Calculated properties

When thermal atomic layer deposition of platinum on Pt(111) with platinum acetylacetonate (Pt(acac)2) followed by O2 and then NH3 (doses: 10 Pa for 2 s then 100 Pa for 10 s then 100 Pa for 10 s, with 5 s purges, acac: acetylacetonate) is calculated with a mean-field microkinetic model on RPBE//rev-vdW-DF2 (worse than guessing on published processes) (remark: this model missed its lab check; the model has no sink for the precursor's carbon, so any that stays limits growth; no growth of Pt; that may be false, as this functional puts deposition too far uphill), the net Pt growth per cycle (100 °C) is 0.00 atoms/nm² and the net Pt growth per cycle (200 °C) is 0.00 atoms/nm².